fluorinated wurtzite ZnO(10-10) with 11.9 F/nm², etch step *ZnF2 + HF(g) → *ZnF2-F + H (on 1 O) (HF splitting its H-F bond), 1.34 nm² slab cell by r²SCAN+rVV10 (remark: not checked against measurements; the surface is metastable, as it has a lower form) → adsorption energy of the reactant in the initial state, negative when bound -0.62 eV, energy of the product relative to the separated reactants -0.92 eV
hydrogen-passivated (2×1) reconstruction of the silicon (001) surface, outside the reaction site, reaction Si3H8(g) → Si2H5* + SiH3* (dissociative adsorption) at the two atoms of one dimer (bare Si and bare Si), in-plane supercell area 2.36 nm² by HSE06-D3(BJ)//r²SCAN+rVV10 with a CCSD(T) cluster correction (remark: not checked against measurements) → ΔE_ads before reaction (negative if bound) -0.64 eV, E(product) − E(separated reactants) -2.92 eV
α-AlF3 (01-12) surface with one additional AlF3 unit on it, ligand transfer F* + GaCl3 → Cl* + GaFCl2, which hands Cl to the added Al atom (originally bonded to 5 F), 1.92 nm² slab cell by RPBE//r²SCAN+rVV10 (remark: not checked against measurements) → adsorption energy of the reactant in the initial state, negative when bound -0.42 eV, reaction energy ΔE = E(separated products) − E(separated reactants) 0.63 eV, E(adsorbed products) − E(separated reactants) 0.26 eV, ΔE_des of the gaseous product 0.37 eV
fluorinated (0001)-oriented alpha-phase Al2O3, fluorine areal density 15.3×10¹⁴ cm⁻², ligand transfer F* + AlCl(CH3)2 → Cl* + AlF(CH3)2, which hands Cl to a top Al atom (originally bonded to 3 O and 3 F; already with 2 Cl in place of as many F), 1.37 nm² slab cell by HSE06-D3(BJ)//r²SCAN+rVV10 (remark: not checked against measurements) → adsorption energy of the reactant in the initial state, negative when bound -0.52 eV